Calculations on amorphous Zr0.8Al0.2O1.9 on 4H-SiC with dielectric-dependent PBE0 (remark: a learned potential made the glass) yield a computed insulator bandgap Eg of 5.797 eV.

Calculations on amorphous Ti0.6Y0.4O1.8 on SiGe with dielectric-dependent PBE0 (remark: a learned potential made the glass; this method failed its lab check) yield a computed insulator bandgap Eg of 5.085 eV.

Calculations on amorphous Hf0.6Y0.4O1.8 on Si with dielectric-dependent PBE0 (remark: a learned potential made the glass; this method failed its lab check) yield a computed insulator bandgap Eg of 6.223 eV.

With dielectric-dependent PBE0, we obtain for amorphous Hf0.6P0.4O1.6N0.4 on 4H-SiC (remark: a learned potential made the glass) a computed insulator bandgap Eg of 6.226 eV.

Calculations on amorphous Hf0.5Si0.5O1.71N0.19 on GaN with dielectric-dependent PBE0 (remark: a learned potential made the glass) yield a computed insulator bandgap Eg of 6.349 eV.

With dielectric-dependent PBE0, we obtain for amorphous Sn0.6Al0.4O1.8 on 4H-SiC (remark: a learned potential made the glass) a computed insulator bandgap Eg of 3.961 eV.

Calculations on amorphous Sr0.2Be0.8O on 4H-SiC with dielectric-dependent PBE0 (remark: a learned potential made the glass) yield a computed insulator bandgap Eg of 7.185 eV.

Calculations on amorphous Si0.9Al0.1O1.95 on GaSb with dielectric-dependent PBE0 (remark: a learned potential made the glass; this method failed its lab check) yield a computed insulator bandgap Eg of 9.319 eV.

Calculations on amorphous Al0.9La0.1O1.5 on 1L MoS2 with dielectric-dependent PBE0 (remark: a learned potential made the glass; this method failed its lab check) yield a computed insulator bandgap Eg of 7.064 eV.

Calculations on amorphous Nd2Zr2O7 on 4H-SiC with dielectric-dependent PBE0 (remark: a learned potential made the glass; 4f levels left out) yield a computed insulator bandgap Eg of 5.540 eV.

Calculations on amorphous La0.8Hf0.2O0.97N0.42 on 4H-SiC with dielectric-dependent PBE0 (remark: a learned potential made the glass) yield a computed insulator bandgap Eg of 3.364 eV.

Calculations on amorphous Ti0.6Nb0.4O2.2 on InGaAs2 with dielectric-dependent PBE0 (remark: a learned potential made the glass; this method failed its lab check) yield a computed insulator bandgap Eg of 5.002 eV.